Q: What does RPBE on rescaled rev-vdW-DF2 geometries give for subsurface N (interstitial) at stepped Ir(211) (the most weakly bound atom of an adsorbed layer of 9.6 N atoms/nm² (7 per cell), with the others left on the surface, most stable site up to 2.15 Å deep) (remark: the same calculation in rev-vdW-DF2 missed its lab check on pure metals; reference state: metastable, as a structure with two adatoms bonded lies lower)?
A: The energy relative to N on the surface is 1.10 eV.

Q: What does RPBE on rescaled rev-vdW-DF2 geometries give for subsurface interstitial N under the Si/Ti-terminated C54-TiSi2(131) surface (axes a < b < c, the most weakly bound atom of an adsorbed layer of 5.4 N atoms/nm² (4 per cell), with the others left on the surface, most stable site up to 2.15 Å deep) (remark: the same calculation in rev-vdW-DF2 missed its lab check on pure metals; metastable, as a structure with a displaced host atom lies lower)?
A: The energy relative to N on the surface is 1.15 eV.

Q: What does rev-vdW-DF2 give for subsurface interstitial N under the Si-terminated tetragonal WSi2(112) surface (the most weakly bound atom of an adsorbed layer of 4.8 N atoms/nm² (4 per cell), with the others left on the surface, most stable site 2.15 to 4.3 Å deep) (remark: this method missed its lab check on pure metals)?
A: The energy relative to N on the surface is 2.90 eV.

Q: What does rev-vdW-DF2 give for interstitial N just below the surface of Mo/Si-terminated tetragonal MoSi2(110) (the most weakly bound atom of an adsorbed layer of 5.6 N atoms/nm² (3 per cell), with the others left on the surface, most stable site 2.15 to 4.3 Å deep) (remark: this method missed its lab check on pure metals)?
A: The energy relative to N on the surface is 2.63 eV.

Q: What does BEEF-vdW on rescaled rev-vdW-DF2 geometries give for interstitial nitrogen just below the molybdenum (100) surface (the most weakly bound atom of an adsorbed layer of 5.0 N atoms/nm² (4 per cell), with the others left on the surface, most stable site 2.15 to 4.3 Å deep) (remark: the same calculation in rev-vdW-DF2 missed its lab check on pure metals)?
A: The energy relative to N on the surface is 2.10 eV.

Q: What does rev-vdW-DF2 give for nitrogen interstitial in the subsurface region of Al3Ti(110) (Al-terminated) (the most weakly bound atom of an adsorbed layer of 5.7 N atoms/nm² (4 per cell), with the others left on the surface, most stable site 2.15 to 5 Å deep) (remark: this method missed its lab check on pure metals)?
A: The energy relative to N on the surface is 0.37 eV.